DFT results

non-crystalline InGaZnO4 formed by cooling at 270 kelvin per picosecond, O atom (bonded to 2 In and 1 Zn; 2.28 Å from the defect) at an O vacancy holding one H (charge +1; as H on metal; the missing O was bonded to 1 In and 3 Zn; nearest metals Zn at 1.9 Å, Zn at 2.3 Å, In at 2.6 Å, Zn at 2.9 Å and Ga at 3.2 Å) by DFT-r2SCAN (remark: such values missed their lab check; a learned potential made the glass; includes a lasting rearrangement of the glass) → quadrupole coupling C_Q of ¹⁷O 5.75 MHz, field-gradient asymmetry η 0.37